Simulation summary

Crystal  Symmetry  Theory  Formation energy from the elements [eV per atom]  measured
rhombohedral Pu(NO2)3  R3m  r2SCAN  -0.9  -
monoclinic RbCuRhCl6  C2  r²SCAN+rVV10  -1.2  -
Sr2PdIn8  P4/mmm  r2SCAN  -0.4  -
orthorhombic Y2RhSi  Amm2  r2SCAN  -0.9  -
HfPd3Ga2  P-3m1  r2SCAN  -0.7  -
monoclinic RbYTiS4  P21/m  r²SCAN+rVV10  -1.9  -
monoclinic sodium metastannate  C2/c  r2SCAN  -1.9  Na2SnO3 (phase not stated): formation enthalpy -276 kcal/mol (298 K)
orthorhombic Ba2Ir2Zn  Immm  r2SCAN  -0.3  -
RbBiCoF6  P3  r²SCAN+U  -2.6  -
orthorhombic ordered Rb0.25Na0.5Li0.25F  Cmcm  r2SCAN  -3.0  -
monoclinic NdPmBr3  C2/m  r²SCAN+rVV10  -1.8  -
monoclinic TaOI2Cl  C2/m  r²SCAN+rVV10  -1.5  -
HfNiPd  I4mm  r2SCAN  -0.6  -
ZrZn2  P63/mmc  r2SCAN  -0.4  ZrZn2 (Fd-3m): formation enthalpy -148 kJ/mol, or -0.512 eV/atom (298 K)
rhombohedral TaRu3  R-3m  r2SCAN  -0.2  -
tetragonal La2YRh4Ge3  P-4m2  r2SCAN  -1.0  -